{"formula": "orthorhombic IrBiS", "sg": "Pca2₁, orthorhombic", "case": "(100) surface, t_film = 12.3 Å", "xc": "HSE06 hybrid DFT", "remark": "doubtful: it includes the strain energy of another functional's geometry", "surface energy [J/m²]": 1.03}
{"formula": "tetragonal LaRu₂Sb₂", "sg": "I4/mmm, tetragonal", "xc": "GGA-PBEsol", "formation energy [eV per atom]": -0.50}